Simulation summary

formula  space group  functional  result
Ca2Pt2Zn  #15  DFT-r2SCAN  main component Vzz of the EFG tensor at Ca 3.32 ×10²¹ V/m²; Ca quadrupolar asymmetry parameter ηQ 0.66; Ca NQCC (absolute value) 3.28 MHz; highest Ca NQR frequency 0.671 MHz; main component Vzz of the EFG tensor at Zn -7.90 ×10²¹ V/m²; Zn quadrupolar asymmetry parameter ηQ 0.38
SrRhSn2  Cmcm  DFT-r2SCAN  main component Vzz of the EFG tensor at Sr -5.39 ×10²¹ V/m²; Sr quadrupolar asymmetry parameter ηQ 0.78; Sr NQCC (absolute value) 39.7 MHz; highest Sr NQR frequency 6.29 MHz; main component Vzz of the EFG tensor at Rh -3.72 ×10²¹ V/m²; Rh quadrupolar asymmetry parameter ηQ 0.00
Ca2Mg2Pd15  R-3m  DFT-r2SCAN  main component Vzz of the EFG tensor at Ca 2.33 ×10²¹ V/m²; Ca quadrupolar asymmetry parameter ηQ 0.00; Ca NQCC (absolute value) 2.30 MHz; highest Ca NQR frequency 0.493 MHz; main component Vzz of the EFG tensor at Mg 1.57 ×10²¹ V/m²; Mg quadrupolar asymmetry parameter ηQ 0.00
Cu2MgMn4(PO4)6  #1  r2SCAN+U  main component Vzz of the EFG tensor at Mg -2.10 ×10²¹ V/m²; Mg quadrupolar asymmetry parameter ηQ 0.25; Mg NQCC (absolute value) 10.1 MHz; highest Mg NQR frequency 3.00 MHz